HSE06 gives a neutral As vacancy (next to 4 Pd, 2 Ti and 2 Zr) in HfZrTiPd4As4 (P1) (33-atom cell, from the pure elements) (remark: doubtful: it includes the strain energy of another functional's geometry) a ΔEf of 3.40 eV.